{"compound": "Ti3MoAl4", "space_group": "#5", "method": "DFT-r2SCAN", "formation energy per atom [eV/atom]": -0.3}